{"compound": "free-standing (-101) slab of monoclinic (P21/c) ZrO2 with 5 cation layers", "system": "unpassivated", "method": "one-shot HSE06 on r2SCAN+rVV10 orbitals and geometries", "remark": "not checked against measurements", "surface energy (mean of both faces) [J m-2]": 1.4, "excess energy over the monoclinic bulk crystal (space group P21/c) [meV per cation]": 597.7}
{"compound": "a free-standing (110) film of 8 cation layers cut from monoclinic (P21/c) Hf0.5Zr0.5O2", "system": "Hf and Zr in alternate planes, 2×1 cell, bare", "method": "LDA on r2SCAN+rVV10 geometries", "remark": "not checked against measurements", "surface energy (mean of both faces) [J m-2]": 1.6, "excess energy over the monoclinic bulk crystal (space group P21/c) [meV per cation]": 488.7, "parent-crystal ΔE vs. bulk monoclinic (P21/c) [meV per cation]": 0.3, "abs(E_vac(top face) − E_vac(bottom face)) [eV]": 0.02}
{"compound": "a free-standing (211) film of 4 cation layers cut from antipolar orthorhombic (Pbca) HfO2", "system": "indexed on a 10.0 × 5.2 × 5.0 Å cell, bare", "method": "r2SCAN+rVV10", "remark": "not checked against measurements", "surface energy (mean of both faces) [J m-2]": 1.6, "excess energy over the monoclinic bulk crystal (space group P21/c) [meV per cation]": 595.7, "parent-crystal ΔE vs. bulk monoclinic (P21/c) [meV per cation]": 24.0, "abs(E_vac(top face) − E_vac(bottom face)) [eV]": 0.00}